Computed values

According to r2SCAN with semicore states, an O atom (bonded to 4 Zn at 1.91 to 2.05 Å) in amorphous In-Zn mixed oxide with a molar In-to-Zn ratio of 1:5 (pristine structure from quench run 4) (remark: such values missed their lab check; a learned potential made the glass) has a ¹⁷O C_Q of 1.81 MHz.
At the r2SCAN-D4/SMD//B3LYP-D4 level, the aqueous cleavage of the Si-H bond of Si(OSiH3)(SiH3)2-H (a cluster model of silicon's native oxide) by HF with H3O⁺ (extra explicit H2O: 3, etchant: 1 mol/L, preassociated, mechanism: associative) (remark: this method missed its lab check) shows a free energy of the pre-reaction complex with respect to the isolated reactants at 25 °C of 34.7 kJ mol⁻¹, a ΔG(separated reactants → TS1) for Si-F formation with 2 H transfers at 25 °C of 61.8 kJ mol⁻¹, a Gibbs free energy of the first intermediate (adduct) relative to the separated reactants at 25 °C of 57.5 kJ mol⁻¹, a Gibbs free energy of the second transition state (H transfer) relative to the separated reactants at 25 °C of 62.3 kJ mol⁻¹, a second-intermediate free energy referenced to the free reactants (adduct, 25 °C) of 59.4 kJ mol⁻¹ and a Gibbs energy of the third transition state relative to the separated reactants, Si-H breaks and H transfer, 25 °C of 70.8 kJ mol⁻¹.
According to PBEsol on HSE06 geometries, the Mg_C-O_C complex in diamond (carbon) (charge 0, spin 1, about Cs symmetry, nucleus: C with 4 C at 1.53 to 1.55 Å, 2.32 Å from the atom with the most spin, mean of 2 alike) (remark: the ground state is unsure) has a carbon-13 contact hyperfine coupling of 20.0 MHz, an axial component b of the carbon-13 hyperfine tensor (A∥ = a + 2b) of 2.57 MHz and a N↑ − N↓ in the atom's Voronoi cell of 0.043 electrons.
At the HSE06 on r2SCAN geometries level, an O atom (bonded to 1 In and 2 Ga; 3.62 Å from the defect) at interstitial H (charge -1; as a hydroxyl; nearest metals Ga at 2.4 Å, Ga at 2.6 Å, Ga at 2.7 Å, Ga at 2.7 Å and Ga at 2.8 Å) in amorphous In-Ga oxide (In:Ga = 1:5) (remark: such values missed their lab check; a learned potential made the glass; metals trap two of the electrons, and in HSE06 such forms are almost never as stable as charge +1) shows a ¹⁷O C_Q of 6.58 MHz.
At the HSE06 level, Tc_Al in sapphire (aluminium oxide) (charge +2, spin 1, about C1 symmetry, nucleus: Al with 6 O at 1.79 to 2.12 Å, 2.88 Å from the atom with the most spin) (remark: the isotropic part lacks core polarization) shows a ²⁷Al principal hyperfine constant Aii (smallest in magnitude) of 5.74 MHz, a ²⁷Al principal hyperfine constant Aii (middle in magnitude) of 5.85 MHz and a largest-magnitude principal value of the ²⁷Al hyperfine tensor of 8.84 MHz.
At the r2SCAN + one-dimensional multiphonon theory with HSE06 coupling level, Sc_Ce in fluorite cerium(IV) oxide (M_tot = 3 μ_B at q = +2, M_tot = 2 μ_B at q = +1) (remark: the same atoms are lower as another defect; the carrier changes its orbital on the way; from an extrapolated curve; such values missed their lab check badly, and real capture can be far faster) shows a direct multiphonon hole capture cross-section at room temperature, charge state +1 of 3.5e-19 cm².
At the transition-state theory on HSE06-D3(BJ)//r2SCAN+rVV10 with a ωB97M-V cluster correction level, the etch step (*O)3Si(OH) + HF(g) + H2O(g) → (*O)2SiF(OH) + *OH + H2O(g) (HF breaking the Si-O back bond, with H2O as the proton's relay) on amorphous SiO₂ terminated by -OSi(CH₃)₃ at 2.1 nm⁻² and -OH at 2.1 nm⁻² (initial coordination shell of the reacting Si: 4 O at 1.60, 1.61, 1.62 and 1.65 Å, scissile bond 1.61 Å, supercell area 1.45 nm²) (remark: r2SCAN+rVV10 missed its lab check on barriers; a higher saddle may lie on the way; a lower path may exist; one patch of a glass that a learned potential made; one site of one small amorphous model; the products lie above the transition state) shows a log10 of the rate constant in s⁻¹ for passage from the adsorbed state through the TS at 25 °C of -12.3, a log10 of the rate constant in s⁻¹ for passage from the adsorbed state through the TS at 250 °C of -1.3 and a log10 of the rate constant in s⁻¹ for passage from the adsorbed state through the TS at 600 °C of 4.6.
According to HSE06-D3(BJ)//r2SCAN+rVV10, the etch step *In + *PH2 + HF(g) → *In-F + PH3(g) (HF turning PH2 into PH3; once the site has reacted with 2 HF) on bare InP(110) (1.47 nm² cell) (remark: not checked against measurements; other bonds change too) has an energy of reaction for the most favourable site examined, with reactants and products at infinite separation of 0.31 eV.